{"formula": "Ti(OiPr)4 adsorbed on fluorinated rutile SnO2(110), with 4.7 terminal F and 4.7 bridging F per nm²", "case": "coverage 0.58 per nm², intact", "xc": "r2SCAN+rVV10", "remark": "the gap nearly closes, so it's sensitive to the cell and method", "shortest nonbonded distance from adsorbate Ti to surface F [Å]": 3.33, "largest change in Ti-O bond length on adsorption [Å]": 0.032}